Simulation summary

Task: estimate the DFT (LDA) result for AsGa2P (Pmn21).
Answer: volume 21.2 Å³/atom

Task: estimate the DFT (r2SCAN) result for Ti3SiC4 (P-43m).
Answer: computed band gap 1.02 eV